As measured, CdSe (F-43m) has a band gap of 1.7 eV (sphalerite, 300 K, direct).
Task: estimate the HSE06@PBE result for zinc-blende cadmium selenide in F-43m.
Answer: calculated band gap 1.39 eV

In experiments on CoFe2O4 (Fd-3m), the density is 5.3 g/cm³ (given as specific gravity) and a = 8.367 Å (spinel).
Q: What does PBEsol give for CoFe2O4 in Fd-3m?
A: The density is 6.049 g/cm³, the mean distance to the nearest neighbour is 1.896 Å, the lattice constant a is 8.017 Å and the mean distance from Co to its 4 nearest neighbours is 1.885 Å.

Task: estimate the PBE result for lead substituting for tin (Pb(Sn)) (8-fold site) in shandite Ni3Sn2S2 (sublattice concentration 1/8) (remark: doubtful: it includes the strain energy of another functional's geometry).
Answer: substitution energy 0.25 eV

Task: estimate the PBEsol result for the (10-10) surface of LiAg in P63/mmc (12.7 Å film) (remark: doubtful: it includes the strain energy of another functional's geometry).
Answer: surface energy 0.78 J/m2

Q: What does optB88-vdW give for a neutral Si-on-C antisite in Si2CGe in Cm (under +2% of biaxial strain in the (10-10) plane (on the ordered crystal's own axes), 32-atom cell, from the pure elements) (remark: doubtful: it includes the strain energy of another functional's geometry)?
A: The formation energy is -1.12 eV.

Task: estimate the PBE result for Li4RhH4 in I4/m.
Answer: density of states within about 0.4 eV of the Fermi level 0.140 states/eV per atom

Q: What does PBEsol give for the (11-20) surface of Au2Ag in P-3m1 (4.3 Å film)?
A: The surface energy is 1.28 J/m2.

Task: estimate the PW91 result for ordered Hf0.25Zr0.5Ti0.25Si in Pm.
Answer: density of states within about 0.4 eV of the Fermi level 0.351 states/eV per atom

Task: estimate the LAK result for Ti substituting for Nb in TaNbAsP in Imm2 (20% Ti).
Answer: density of states within about 0.4 eV of the Fermi level 0.240 states/eV per atom

Task: estimate the LDA result for a (100)-oriented film of SrSi (strontium monosilicide) (ca. 9 Å thick, outermost strontium exchanged for zirconium).
Answer: work function 4.39 eV

Task: estimate the PBEsol result for a sheet of Nb2PdS6.
Answer: density of states within about 0.4 eV of the Fermi level 0.172 states/eV per atom

Q: What does LDA give for a neutral missing tin atom (v(Sn)) in SnWO4 (tin tungstate) in I4_1md (24 atoms per supercell)?
A: The density of states within about 0.4 eV of the Fermi level is 0.398 states/eV per atom.